Calculated properties

Mg2NiCu3 in R-3m was studied in LAK, where its atomic volume equals 14.3 Å³/atom.

Within DFT (LDA), Mo2Cu in I4/mmm is found to have an atomic volume of 14.0 Å³/atom.

Within DFT-HSE06, MgNb2Ni3 in P4/mmm is found to have an atomic volume of 13.8 Å³/atom.

Within HSE06+D3(BJ), magnesium metastannate (MgSnO3) in P21/m (biaxial ε∥ = +3%, (001) plane) is found to have an atomic volume of 13.8 Å³/atom.